Simulation summary

formula; space group; system; functional; work function Φ [eV]
Fe-Pd-Ni compound Fe2Pd3Ni; C2/m; (100)-oriented surface, 11.8-Å-thick slab; HSE06; 4.29
Zr-Au-In compound ZrAuIn; P63mc; (11-20)-oriented surface, 6.9-Å-thick slab; r2SCAN+SOC; 4.50